Simulation summary

compound	symmetry	system	functional	remark	result
β-silicon nitride	-	carbon–carbon defect pair (CSi–CSi), charge +1, spin 1/2, about Cs symmetry, nucleus: N with 1 C at 1.46 Å and 1 Si at 1.79 Å, with the most spin	r2SCAN on HSE06 geometries	in a test radical the isotropic part was over 25% off the all-electron value	a_iso(¹⁴N) 58.7 MHz; b(¹⁴N) in A∥ = a + 2b 39.5 MHz
gas-phase reaction Bi(nPr)3 → Bi(nPr)2 + nPr	-	-	a collision-limit estimate on r2SCAN-D4//PBE0-D3(BJ)	not checked against measurements	log10 of the upper-bound first-order rate constant (s⁻¹) in the high-pressure limit at 200 °C 0.7; log10 of the upper-bound first-order rate constant (s⁻¹) in the high-pressure limit at 300 °C 4.2; log10 of the upper-bound first-order rate constant (s⁻¹) in the high-pressure limit at 400 °C 6.6
one Cu atom adsorbed on Mo(110) containing 25 at.% Cu in the topmost layer	-	-	r2SCAN+rVV10	the added element's arrangement is assumed	nearest-neighbour distance to Cu at the preferred adsorption site 2.34 Å; Δz from the clean surface's topmost atom, at the most stable binding site 1.68 Å; atoms-in-molecules (AIM) charge at the lowest-energy site -0.25 e; adatom local spin magnetic moment, magnitude, by Hirshfeld analysis at the energetically most favorable site 0.00 μ_B
TaN	P-6m2	free-standing 0.72 nm thick (0001) film, 5 atomic layers, both faces Ta-terminated, with 6.7 Cl atoms/nm² adsorbed in an ordered layer on the top face, 300 K, current along [1-100]	r²SCAN	not checked against measurements; a slightly lower magnetic state may exist; the adsorbed atoms are so close that they probably repel and overlap	Sharvin conductance per width G_Sh/W at a Fermi-level offset of -0.2 eV 6.72 G₀/nm; Sharvin conductance per width G_Sh/W at a Fermi-level offset of -0.1 eV 5.71 G₀/nm; Sharvin conductance per width G_Sh/W at a Fermi-level offset of +0.1 eV 3.55 G₀/nm; Sharvin conductance per width G_Sh/W at a Fermi-level offset of +0.2 eV 2.79 G₀/nm
gas-phase dissociative ionization e⁻ + MoOCl(NMe2) → MoO(NMe2)⁺ + Cl + 2 e⁻	-	-	ωB97M-V//ωB97X-D3(BJ)	not checked against measurements; a ground state's spin is unsure	thermodynamic threshold energy at 0 K 11.59 eV
amorphous In-Zn-O with In:Zn = 1:1	-	O atom (neighbours Zn at 2.00 Å (which has 3 O), Zn at 2.02 Å (5 O), In at 2.06 Å (5 O), In at 2.14 Å (5 O); 2.75 Å from the defect) at an O vacancy holding one H (charge +1; as H on metal; the missing O was bonded to 3 In and 1 Zn; nearest metals Zn at 1.9 Å, In at 2.2 Å, In at 2.6 Å, In at 2.7 Å and Zn at 2.7 Å)	LAK on r2SCAN geometries	such values missed their lab check; a learned potential made the glass	¹⁷O quadrupolar coupling constant C_Q -2.28 MHz; quadrupolar asymmetry parameter η_Q 0.76
wurtzite Al0.75Sc0.25N with Be on 2.08% of the cation sites and O on 2.08% of the anion sites	-	stress-free, one quasi-random Al35Sc12BeN47O cell, single domain	HSE	the same calculation in r2SCAN+rVV10 missed its lab check	piezoelectric tensor component d33 15.5 pm/V; piezoelectric tensor component d31 -5.7 pm/V; piezoelectric tensor component d15 -2.3 pm/V; effective piezoelectric coefficient d33,f of a clamped film along c 9.47 pm/V
isolated neutral Ga–Sn atom pair	-	energetically most favorable electronic state identified	scalar-relativistic r2SCAN	-	HOMO level at 0.7 Å separation -1.77 eV; HOMO level at 0.8 Å separation -3.55 eV; HOMO level at 0.9 Å separation -6.90 eV; HOMO level at 1 Å separation -6.45 eV; HOMO level at 1.1 Å separation -6.32 eV; HOMO level at 1.2 Å separation -6.00 eV
amorphous In-Ga-Zn oxide (In:Ga:Zn = 1:1:2)	-	O atom (bonded to 2 Ga and 1 Zn at 1.83 to 1.87 Å), defect-free, quenched sample 2	LAK on r2SCAN geometries	such values missed their lab check; a learned potential made the glass	¹⁷O quadrupolar coupling constant C_Q 5.12 MHz
amorphous oxide with a metal composition of In:Ga:Zn = 2:1:1	-	O atom (bonded to 3 In and 1 Ga; 3.33 Å from the defect) at interstitial H (charge +1; as a hydroxyl; nearest metals In at 2.6 Å, Ga at 2.6 Å, In at 2.7 Å, Ga at 2.8 Å and In at 2.8 Å)	r²SCAN	such values missed their lab check; a learned potential made the glass; the sign means little, as η is near 1	¹⁷O quadrupolar coupling constant C_Q -1.50 MHz; quadrupolar asymmetry parameter η_Q 0.93
isolated neutral He–Kr atom pair	-	head-on impact, CM-frame energies, lowest electronic state obtained	scalar-relativistic MP2	the same calculation in r2SCAN missed its lab check on noble gases' repulsion below 80 eV; less sure, as one determinant describes the pair poorly	distance of closest approach at 30 eV 0.949 Å
non-crystalline SiO2 with 4.1 surface OH groups per square nanometer	-	reaction O-H* + MoO2Cl2 → O-MoO2Cl* + HCl at a full inhibitor layer of pivalic acid (bound by tBuCOOH + OH* → C5H9O2* + H2O; 2.8 per nm²), in-plane cell area 1.45 nm², pressure of the gas 10 Pa	transition-state theory on HSE06-D3(BJ)//r2SCAN+rVV10	not checked against measurements; one patch of a glass that a learned potential made; the slab has a lower form; with estimated vibrations	Arrhenius E_a of the reaction from the adsorbed state at 400 °C 0.72 eV; log10 k_fwd (k_fwd in s⁻¹, adsorbed reactant) at 400 °C 7.8; log10 of the backward rate constant (s⁻¹) at 400 °C 11.3; log10 of the probability of reaction per gas-surface collision at 400 °C -4.8
clean Pt(111) surface	-	reaction Si(nPr)(OMe)3 → C6H15O3Si* + H* (by C-H scission; Si(nPr)(OMe)3 = trimethoxy(propyl)silane), cell footprint 1.07 nm²	optB88-vdW//r2SCAN+rVV10	not checked against measurements; its electronic state is in doubt	E(adsorbed products) − E(separated reactants), with the surface annealed -1.18 eV
germanium (Ge)	Fd-3m	Pd interstitial at the (111) intrinsic stacking fault, defect charge of 0	PBEsol on rescaled r2SCAN geometries (VASP)	not checked against measurements; the reference site may not be converged	segregation energy for the most stable site in the planar fault, with negative values meaning binding -0.181 eV
isolated neutral Fe–W atom pair	-	most stable electronic state found, E = 0 for the dissociated atoms	scalar-relativistic CCSD(T)	not checked against measurements; lacks spin-orbit coupling, which matters here	interatomic potential at 1 Å 123.6 eV; interatomic potential at 1.2 Å 40.38 eV; interatomic potential at 1.3 Å 21.90 eV; interatomic potential at 1.4 Å 11.19 eV; interatomic potential at 1.8 Å -0.678 eV; interatomic potential at 2 Å -1.298 eV
reaction TiCpCl2* + AlH3Cl* → TiHCpCl2* + AlH2Cl* on Al-terminated γ-TiAl(110)	-	-	RPBE//rev-vdW-DF2	this method puts whole depositions too far uphill; may include the slab's own magnetism; a bond is so stretched that an adsorbate may be little more than its pieces	ΔE_r (each adsorbed species calculated separately) 0.05 eV